At the HSE06 ΔSCF on r2SCAN+rVV10 geometries level, a C atom (bonded to H, O and 2 C) of intact adsorbed AlMe2(OiPr) on fluorinated monoclinic HfO2(-111), with 18.3 F per nm² (coverage 0.76 per nm²) (remark: not checked against measurements; the surface is metastable, as it has a lower form; a bond of the surface opens) shows a core-level C 1s binding-energy shift (relative to C bonded to H, O and 2 C in gaseous AlMe2(OiPr)) of 2.02 eV.

According to r2SCAN+rVV10, the band of the antisymmetric C-H stretch of CH3 bonded to N (the higher in wavenumber of 2 such; one mode per cell) at the reacting site after the step (O)2Hf(NEtMe)2* + H2O → (O)2Hf(NEtMe)(OH)* + HNEtMe (earlier: Hf(NEtMe)4 binds at O-H and loses NEtMe as HNEtMe, then the grafted group loses NEtMe as HNEtMe to another O-H) on amorphous SiO2 with 4.1 OH per nm² (1.5 nm² cell) (remark: one small patch, and a learned potential made the glass; the product may have lower forms) has a mean length of the stretching bonds of 1.094 Å and a Cartesian force constant between the bond's two atoms (along the bond) of 29.5 eV/Å².